[r2SCAN shifted to the HSE06 gap + SOC] ordered Ba0.5Sr0.5PbBr4 in Pmmm, orthorhombic: refractive index for 589 nm light polarised parallel to the a-axis = 2.19, refractive index n_b at 589 nm = 2.18, refractive index along the c axis at 589 nm = 2.19
[r2SCAN+rVV10 shifted to the HSE06 gap] Li3Pb2Se6U in C2/m, monoclinic: refractive index at 589 nm approximately along c* = 3.14, refractive index n_b at 589 nm = 3.36, index of refraction at 589 nm along a principal axis tilted 4° from a = 3.45
[r2SCAN+rVV10 shifted to the HSE06 gap] Rb3VTe3Se in R3m: ordinary refractive index at 589 nm = 2.84, refractive index along the c axis at 589 nm = 2.76
[r2SCAN shifted to the HSE06 gap] Ca2S3Sn in P-3m1, trigonal: ordinary refractive index at 589 nm = 2.80, refractive index along the c axis at 589 nm = 2.85
[r2SCAN+rVV10 shifted to the HSE06 gap] C14H12N2O in P-1, triclinic: index of refraction at 589 nm along a principal axis tilted 11° from a = 1.56, refractive index at 589 nm in a direction 28° from the b axis = 2.00, n(589 nm) at 31° from c = 2.17
[r2SCAN+U+rVV10 shifted to the HSE06 gap] Cl3KV in P63/mmc, hexagonal: ordinary refractive index at 589 nm = 1.75, refractive index along the c axis at 589 nm = 1.82
[r2SCAN+U shifted to the HSE06 gap] Ba2MoO6Y in C2/m, monoclinic: refractive index n_b at 589 nm = 2.25, n(589 nm) at 23° from c = 2.26, index of refraction at 589 nm along a principal axis tilted 21° from a = 2.30
[r2SCAN+rVV10 shifted to the HSE06 gap] CsLaSeS in R3m: ordinary refractive index at 589 nm = 2.34, refractive index along the c axis at 589 nm = 2.23
[r2SCAN+U shifted to the HSE06 gap] CoLi2O8Sn3 in R-3m, rhombohedral: ordinary refractive index at 589 nm = 1.90, refractive index along the c axis at 589 nm = 1.88
[r2SCAN shifted to the HSE06 gap] Ti2OsPtSb2 in I-42d: ordinary refractive index at 589 nm = 5.32, refractive index along the c axis at 589 nm = 5.29
[r2SCAN+rVV10 shifted to the HSE06 gap] O3Rb4Sn in Cc, monoclinic: refractive index n_b at 589 nm = 1.98, index of refraction at 589 nm along a principal axis tilted 17° from a = 2.02, n(589 nm) at 41° from c = 2.06
[r2SCAN shifted to the HSE06 gap] ScTaO4 in P21/c: refractive index n_b at 589 nm = 2.12, n(589 nm) at 29° from c = 2.13, index of refraction at 589 nm along a principal axis tilted 52° from a = 2.26